formula & space group & system & method & result \\
\hline
PtRuNi$_{2}$Si$_{4}$ & Pm & - & SevenNet-0 (machine-learned potential) & K$_{0}$ 164 GPa \\
LaYTa2O8 & C2 & - & HSE06@PBE & calculated minimum direct energy gap 5.998 eV \\
Ru$_{2}$Mg$_{3}$ & P4$_{1}$32 & (001)-plane biaxial strain: +0.5% & PET-OMAD-S (machine-learned potential) & strain-induced change in total energy 0.356 meV atom⁻¹; mean in-plane normal stress in the tension-positive convention 0.753 GPa \\
ZrSnCa$_{2}$O$_{6}$ & Fm$\bar{3}$m & - & GGA-PBE & mean atomic volume 14 Å³ per atom \\